| Compound | Case | Theory | Remark | Result |
|---|---|---|---|---|
| periclase (MgO) | Hᵢ-Ga_Mg associate, charge -1, spin 1/2, about C3v symmetry, nucleus: Mg with 1 H at 1.84 Å and 6 O at 2.11 to 2.25 Å, 2.88 Å from the atom with the most spin, mean of 3 alike | DD-PBE0 on HSE06 geometries | this charge is never the stable one; the isotropic part lacks core polarization | isotropic ²⁵Mg hyperfine coupling a -1.72 MHz; axial ²⁵Mg hyperfine coupling b (A∥ = a + 2b) -0.38 MHz |
| bare Au(111) | ordered monolayer of the alcohol C12H26O (R-OH → RO* + ½ H2, R = dodecyl), 4.58 molecules per nm², 1 per cell | r²SCAN+rVV10 on rev-vdW-DF2 geometries | not checked against measurements; without the herringbone reconstruction | reaction energy per molecule (from the uncoated surface and the gas, negative if favourable) -0.19 eV; work function of the uncoated surface 5.25 eV |
| hydroxylated monoclinic ZrO2(-111), with 4.5 bridging OH per nm² | surface Zr atom (bonded to 6 O, and to Cl of the adsorbate; 1.6 Å below the adsorbate-free surface's top heavy atom) beside the adsorbed product of the step O-H* + O-HfCl3* → (O)2HfCl2* + HCl (earlier: HfCl4 binds at O-H and loses Cl as HCl), coverage 0.75 per nm² | PBEsol ΔSCF on r²SCAN+rVV10 geometries | its lab check passed, but had no case like this; the product may have lower forms; less sure for a transition metal in a compound | core-level Zr 3d5/2 binding-energy shift (relative to the substrate's own line) -0.25 eV |
| bond-breaking step that turns adsorbed SiFI into adsorbed SiF plus iodine adatom on Si/Ti-terminated Ti₅Si₃(0001) | - | optB88-vdW//rev-vdW-DF2 | not checked against measurements; the program warned about an electronic state | reaction energy (each species adsorbed separately) -0.85 eV |
| bare RuAl(110) | ordered monolayer of the carboxylic acid C8H8O2 (R-COOH → RCOO* + ½ H2, R = benzyl), 3.99 molecules per nm², 2 per cell | BEEF-vdW on rev-vdW-DF2 geometries | not checked against measurements; r2SCAN+rVV10's magnetism here may be an artefact | reaction energy per molecule (from the uncoated surface and the gas, negative if favourable) -1.32 eV; work function of the uncoated surface 4.91 eV |
| clean h-La₂O₃(0001) surface | surface O atom (bonded to 2 La, and to C of the adsorbate; 0.9 Å above the adsorbate-free surface's top heavy atom) beside intact adsorbed HCOOH, coverage 0.83 per nm² | PBEsol ΔSCF on r²SCAN+rVV10 geometries | its lab check passed, but had no case like this; at best metastable, as a reacted form is lower; a bond of the surface opens; a little less sure, as it converged slowly | core-level O 1s binding energy (from the vacuum level of the adsorbate-free surface, calibrated to one measured line) 535.29 eV |
| clean nickel (111) surface | ordered monolayer of the thiol C11H25NS (R-SH → RS* + ½ H2, R = 11-aminoundecyl) | optB88-vdW on rev-vdW-DF2 geometries | this kind of calculation missed its lab check | packing density with the lowest energy per molecule (out of 3.85, 4.81 and 5.5) 5.50 molecules/nm² |
| pristine Ru(0001) | band of the antisymmetric Mo-Cl stretch of Cl bonded to Mo and Ru (one mode per cell) at the reacting site after the step MoCl3* → MoCl2* + Cl* (earlier: MoCl5 dissociates at its bond to Cl, then the fragment gives Cl to the face), 1.0 nm² cell | rev-vdW-DF2 | such values missed their lab check in r2SCAN+rVV10; other bonds also changed, which the equation doesn't show; the product may have lower forms | harmonic wavenumber 345 cm-1 |
| wurtzite Al₀.₆₇Sc₀.₃₃N(0001) film sandwiched between two Pt(111) electrodes under short-circuit boundary conditions | 8 cation planes thick, ordered alloy with zigzag chains of the rarer cation, fcc Pt strained to fit the film, single domain, with In in place of all the outermost cations at its top interface, polarized toward the top interface | r²SCAN+rVV10 | not checked against measurements; a band edge is near the Fermi level in r2SCAN+rVV10, so carriers may spill into the film | shift of the top interface's electron barrier from the stoichiometric interface's 1.14 eV |
| perovskite superlattice with BaTiO₃ and BaSnO₃ layered parallel to the (111) plane | 1 and 1 cation planes in turn, stress-free, space group Fm-3m, pseudocubic axes a ≤ b ≤ c, single domain at 0 K and fixed strain | PBEsol | the same calculation in r2SCAN+rVV10 missed its lab check | mean static permittivity 32.4; static permittivity normal to the layers 32.4; static permittivity along a 32.4; static permittivity along b 32.4; static permittivity along c 32.4 |
| Al(N(CH₃)₃)* → Al* + N(CH₃)₃* on the Pt(111) surface | - | rev-vdW-DF2 | this method missed its lab check | activation barrier from the adsorbed reactant 1.45 eV |
| diffusion of the pair of substitutional Cl and a vacancy on Si sites along the Σ5 (210)[001] symmetric tilt grain boundary in fluorite NiSi2 | - | RPBE | not checked against measurements | migration barrier (along [001]) 2.06 eV; migration barrier (along [1-20]) 2.06 eV; migration barrier in the easiest direction minus the bulk's 0.51 eV; migration barrier in the easiest direction minus the bulk's, plus the segregation energy -0.77 eV |